Calculated properties

We ran HISS on Co2 Ge1 Zn1 (P4/mmm) and found that its mean density of states in a window of roughly ±0.2 eV centred on EF is 0.367 states/eV per atom and its mean Fermi speed is 2.481 10⁵ m/s.